Simulation summary

orthorhombic nitrous oxide in Pnma, orthorhombic / an optimally tuned hybrid / calculated energy band gap: 10.95 eV
triclinic As7 C1 In7 S32 Sn1 in P1, triclinic / r2SCAN+rVV10 / average volume per atom: 24.8 Å3/atom
monoclinic Cu1 Mg4 O5(0 1 0) surface in P2$_{1}$/m, monoclinic / r2SCAN+U / surface energy per unit area: 1.10 J/m2
hexagonal C1 Mg3 Ti2 in P6$_{3}$/mmc, hexagonal / DFT (r2SCAN) / mass density: 2.85 g/cm3 / decomposition energy ΔE$_{d}$ (compound minus competing phases): 3 meV/atom / cohesive energy: 4.06 eV/atom / density of states at the Fermi level: 0.39 per eV per atom